Formula	System	Theory	Remark	Core-level Cu 2p3/2 binding energy (from the Fermi level, calibrated to one measured line) [eV]	Core-level Cu 2p3/2 binding-energy shift (relative to the substrate's own line) [eV]
bare Cu(111)	surface Cu atom (bonded to 9 Cu, and to F of the adsorbate; 0.1 Å above the adsorbate-free surface's top heavy atom; one of 2 alike) beside intact adsorbed AlF3, coverage 1.14 per nm²	PBEsol ΔSCF on r2SCAN+rVV10 geometries	its lab check passed, but had no case like this	932.49	-0.32